Calculated properties

Within r2SCANh, BeCdSi2P4 (space group I-4) is found to have a calculated energy band gap of 2.1 eV.
Al2Pd5 (space group Cccm, #66) was studied in r²SCAN, where its density equals 9.43 g/cm3, its signed distance to the hull of all other phases (positive above) equals 52 meV/atom, its cohesive energy of the solid equals 4.63 eV/atom and its D(EF) equals 0.27 per eV per atom.
The (102) surface of Cs2CrO4 (space group Pnma) (no spin) was studied in r²SCAN, where its surface energy equals 0.2 J/m^2.
Within r²SCAN, defect chalcopyrite Ga2CdSe4 is found to have a r2SCAN phonon thermal conductivity in the a direction at 300 K from Boltzmann transport theory of 4.65 W/(m K), a b-axis lattice thermal conductivity at 300 K from the Boltzmann transport equation with r2SCAN of 4.65 W/(m K), a c-axis lattice thermal conductivity at 300 K from the Boltzmann transport equation with r2SCAN of 5.35 W/(m K), a MFP below which phonons contribute 50% of κ_lat at 300 K (r²SCAN, BTE) of 97.2 nm, an average lattice thermal conductivity κL at 300 K without isotope scattering (Boltzmann transport equation, r2SCAN) of 4.98 W/(m K) and a τ_4ph⁻¹/τ_tot⁻¹ for heat-carrying modes (r2SCAN-BTE, T = 300 K) of 9.8 %.
CaMgSn2As4 (space group I-4) was studied in G0W0 with spin-orbit coupling, where its calculated energy band gap equals 1.4 eV.
Al4InCuS8 (space group R3m, #160) was studied in HSE, where its calculated energy band gap equals 2.0 eV.
Within r²SCAN, Cu5CsSe3 (space group Pmma, #51) is found to have a net magnetization of 0.0 Bohr magnetons per atom.
ZnMg2Te3 (space group Cmc21, #36) was studied in r2SCAN+rVV10, where its density equals 4.35 g/cm3, its signed distance to the hull of all other phases (positive above) equals 13 meV/atom and its cohesive energy of the solid equals 2.97 eV/atom.
AlTc3W2 (space group P4/mmm, #123) was studied in r²SCAN, where its E_f equals -0.3 eV/atom.
IrHf6Sb2 (space group P-62m, #189) was studied in r²SCAN, where its net magnetization equals 0.0 Bohr magnetons per atom.
Within a fit to the RPA's screening (on r2SCAN's bands), B20 RuSi is found to have an inverse range of the dielectric screening of 1.51 Å⁻¹.
ZnSb2O6 (space group P42/mnm, #136) was studied in r2SCAN with independent particles and HSE06's gap, where absorption reaches 1 per μm (remark: 0.79 eV above the gap), where its absorption onset (α = 1 μm⁻¹) equals 3.55 eV.
Li2Nb5C3 (space group R-3m) was studied in Meep, on r2SCAN+rVV10, where its wire grid polarizer contrast ratio at 193 nm equals 23.0 dB and its WGP transmission T (λ = 193 nm) equals 28 %.
Fe5P4O16 (space group P-1, #2) was studied in r²SCAN, where its net magnetization equals 0.0 Bohr magnetons per atom.
Within r²SCAN, Ni6ScGe4 (space group R-3m, #166) is found to have a mean linear thermal expansion coefficient at 300 K within the full quasi-harmonic approximation (r2SCAN) of 18.7 ×10⁻⁶ K⁻¹, a proportion of the positive part of the thermal expansion coefficient α at 300 K cancelled by phonons with Grüneisen parameter γ < 0, from the r2SCAN functional of 0.00 % and a thermal mismatch stress per kelvin on silicon (r2SCAN thermal expansion) of 2.58 MPa/K.
Within r²SCAN, cubic perovskite NbSrO3 is found to have a reflectance contrast between polarisations at 633 nm of 0 points, an imaginary part of the interband dielectric function averaged over 800–2500 nm of 0.2, a spectrally averaged (700–1350 nm) volume-normalised absorption of a small nanosphere in water of 50.2 μm² per μm³ and a spectrally averaged (400–700 nm) volume-normalised absorption of a small nanosphere in water of 15.7 μm² per μm³.
Within r²SCAN, Cu2TcBr6 (space group R-3) is found to have a net magnetization of 0.0 Bohr magnetons per atom.
Within r²SCAN, ZnSc4S2 (space group I4/mmm, #139) is found to have a modulus of rigidity of 53 GPa and a Young's modulus E of 132 GPa.
Within r2SCAN, with independent particles, Ni3Cu2Se8 (space group R-3m, #166) is found to have a k (film, λ = 193 nm) of 1.22 and an optical constant n of the film at a wavelength of 193 nm of 1.98.
Within HSE, WSr3O6 (space group P21/c, #14) is found to have a calculated lowest direct bandgap of 4.79 eV, a density of 6.13 g/cm3 and a signed distance to the hull of all other phases (positive above) of -35 meV/atom.
SnDy4Te3 (space group R-3m, #166) was studied in r2SCAN+rVV10, where its density equals 8.25 g/cm3, its signed distance to the hull of all other phases (positive above) equals 42 meV/atom and its D(EF) equals 0.34 per eV per atom.
a W2Ta3(103) slab (space group I4/mmm, #139) was studied in r2SCAN+rVV10, where its surface energy equals 3.5 J/m^2.
orthorhombic LaYO3 (space group Pnma) was studied in r²SCAN, where its modulus of rigidity equals 65 GPa and its Young's modulus E equals 170 GPa.
monoclinic CaGe2O5 was studied in r2SCANh, where its calculated energy band gap equals 4.5 eV.
NiMg3O4 (space group Pm-3m, #221) (temperature: 600) was studied in HSE, where its relative weight of the four-phonon channel in the scattering of phonons that carry heat, from HSE06-based Boltzmann transport at 600 K equals 12.5 % and its mean free path above which phonons carry half of the heat at 600 K (Boltzmann transport, HSE06) equals 78.3 nm.
Within HSE, ordered Hf0.5Zr0.5O2 (space group P21/c, #14) is found to have a calculated energy band gap of 5.4 eV.
Within r²SCAN, baddeleyite-type NbON (space group P21/c, #14) is found to have a density of 6.35 g/cm3, a signed distance to the hull of all other phases (positive above) of -68 meV/atom and a cohesive energy of the solid of 6.68 eV/atom.
The (10-11) surface of Sc2Ni3Be (space group P63/mmc) (no spin) was studied in r²SCAN, where its surface energy equals 1.9 J/m^2.
pyroxene-type GaBiO3 was studied in HSE06 with spin-orbit coupling, on the junction's k-mesh, where its calculated junction material's electronic gap including spin–orbit effects equals 2.90 eV.
Within r²SCAN, In5MgS8 (space group F-43m, #216) is found to have an atomic volume of 23 Å^3/atom.
Within AMSET without the carriers' screening of phonons (r2SCAN's bands fitted to HSE06's, with spin-orbit coupling), Ag4GeO4 (space group P42/n, #86) is found to have a p-type carrier mobility at 600 K computed with AMSET of 5 cm²/(V s), a (S²σ)_max for hole doping (AMSET, T = 600 K) of 5.6 μW/(cm K²), a thermoelectric power from AMSET for 10¹⁹ holes/cm³ at 600 K of 464 uV/K, a figure of merit zT at 600 K and optimal hole doping, using an assumed value of κl of 0.30, a μh (AMSET, 600 K, second-best axis) of 5 cm²/(V s) and a hole POP scattering rate at 600 K (undoped crystal) of 224.6 per ps.
δ1-ZnLiPO4 was studied in at 0 K, r2SCAN, where its max. clamped EO coefficient rij equals 1.04 pm/V, its largest clamped electro-optic figure of merit n³r/ε with ε along the field equals 0.85 pm/V and its clamped (n³r)_max equals 4.36 pm/V.